Crystal  Symmetry  Case  Theory  Remark  Result
NbRu2Al  Fm-3m  Mn substituting for Nb, 1 in 8  DFT (PBEsol)  -  density of states within about 0.4 eV of the Fermi level 0.181 states/eV per atom; spin polarisation near the Fermi level 33.06 %; net spin moment of the cell 2.043 μB; largest spin moment on one atom 2.583 μB
Y2PtAs2  -  (11-20) film, about 8 Å thick (on the ordered crystal's own axes)  DFT (r2SCAN)  -  calculated band gap 0.2 eV
Ti4TaV3N4  I4mm  -  DFT (r2SCAN)  doubtful: the cell and its end members may not have kept one structure  energy of mixing from TiVN and TiTaN in the P4/nmm structure 32.65 meV/atom
NiCuAl2  Fm-3m  -  PET-OMat-S (machine-learned potential)  without LO-TO splitting  top optical phonon 303 cm⁻¹
Rb2NiCl5  I4mm  -  hybrid DFT (HSE06)  -  calculated widest gap near the Fermi level 1.746 eV; calculated gap between filled and empty levels 1.746 eV; largest spin moment on one atom 0.965 μB
Sc2SbO2  I4/mmm  Bi incorporated on the Sb sublattice (Bi_Sb), 1 out of 5  hybrid DFT (HSE06)  -  substitution energy 0.1 eV
Hf2TaS5Te  Cm  two-dimensional (2D) nanosheet, number of layers: 1  HSEsol  doubtful  work function 4.9 eV
Pd5Ag2Bi  C2/m  neutral Pd antisite on the Bi site (Pd_Bi), vs. pure elements, 32 atoms/cell  DFT (PBEsol)  -  defect formation energy 1.1 eV
Zr2AlSi2  Immm  (1 0 0) face, thickness t = 7.7 Å  BEEF-vdW  -  density of states within about 0.2 eV of the Fermi level 0.562 states/eV per atom
ZrTaCoSi2  I-4m2  (100) surface, 3.8 Å film  DFT (PBEsol)  -  surface energy 2.0 J/m²
Ta3In2Se6  C2  neutral Ta-on-Se antisite, 33-atom cell  DFT (PBEsol)  -  density of states within about 0.4 eV of the Fermi level 0.313 states/eV per atom
Zr2Ti2CrN5  I4mm  (1 1 0) face, thickness t = 6.6 Å  PBEsol+DMFT  not the ground state  calculated band gap 0.0 eV
IrRh3Cu3  P63/m  (0001) face, thickness t = 4.3 Å  r²SCAN+SOC  -  calculated band gap 0.0 eV
Sb2Te5  -  neutral Sb-on-Te antisite (4-fold site) in a sheet, 35-atom cell  SOGGA  doubtful  net spin moment of the cell 0.958 μB
NbTi5O12  C2/m  neutral Ti-site vacancy (V_Ti) (site 2 of 3), 36 atoms/cell  r²SCAN+D3(BJ)  -  density of states within about 0.4 eV of the Fermi level 0.376 states/eV per atom
Sn3SeTe2  P-3m1  Cl incorporated on the Se sublattice (Cl_Se), 1 out of 4  DFT (r2SCAN)  doubtful  substitution energy 0.1 eV
TiW2NbO8  Cmmm  -  hybrid DFT (HSE06)  -  density of states within about 0.4 eV of the Fermi level 0.285 states/eV per atom
Ga2AlBAs4  R3m  (11-20) face, thickness t = 7.7 Å  r²SCAN+D4  -  ionization potential 5.3 eV
AgInGeO4  I-4  (1 0 0) face, thickness t = 10.8 Å  hybrid DFT (HSE06)  -  calculated smallest direct gap 2.295 eV
FeRh2In  Fm-3m  (1 1 0) face, thickness t = 6.5 Å  DFT (PBEsol)  -  net moment 1.1 μB per atom
Y2AgSe  Cmcm  -  DFT (r2SCAN)  -  density of states within about 0.2 eV of the Fermi level 0.521 states/eV per atom
TaN  I41md  (1 1 0) face, thickness t = 17.4 Å  DFT-LDA  -  ionization potential 3.5 eV
Co3PdNi  Cmcm  (0 0 1) face, thickness t = 8.1 Å  DFT (r2SCAN)  -  net moment 1.4 μB per atom
MgB  R-3m  -  v2-sregTM  -  density of states within about 0.4 eV of the Fermi level 0.223 states/eV per atom
Li2BaGeO4  I-42m  (100) surface, 13.4 Å film  r²SCAN+D3(BJ)-ATM  doubtful: it includes the strain energy of another functional's geometry  surface energy 1.0 J/m²
Hf2TiZrO8  I-4  -  DFT (r2SCAN)  -  lattice constant a 5.023 Å; lattice constant c 10.42 Å
Mg2CdZnSe4  I-42m  I incorporated on the Se sublattice (I_Se), 1 out of 16  hybrid DFT (HSE06)  doubtful: it includes the strain energy of another functional's geometry  substitution energy 2.1 eV
In2TeS  Pmn21  -  PBE0-1/3  -  calculated band gap 2.2 eV
InAl5N4As2  R3  -  DD-RSH-CAM  -  calculated widest gap near the Fermi level 1.758 eV; calculated gap between filled and empty levels 1.758 eV
Ac2SiBr2  P-3m1  sheet, 3 layers  r²SCAN+D3(BJ)-ATM  -  ionization potential 4.7 eV
Sc2Zr3N4  P-3m1  (10-10) face, thickness t = 8.3 Å  DFT (PBEsol)  -  surface energy 2.7 J/m²
VRu4Ge3  I4/mmm  (100) surface, 10.6 Å film  r²SCAN+D3(BJ)-ATM  -  net moment 0.0 μB per atom